DFT results

Formula	Space group	Functional	Calculated bandgap [eV]
ZnTeO4	P2/c	G0W0 with spin-orbit coupling	3.17
TaAgRb$_2$S$_4$	Fddd, No. 70	HSE06	3.50
BaBi2O4	C2/m	DD-r2SCANH with spin-orbit coupling	4.30
Ag$_2$RaGeS$_4$	I$\bar{4}$2m, No. 121	r2SCAN+rVV10	1.03